| formula | space group | expt. | method | computed band gap [eV] |
|---|---|---|---|---|
| HfS2 | R-3m | HfS2 (P-3m1): band gap 1.96 eV (indirect) | evGW0@PBEsol | 2.00 |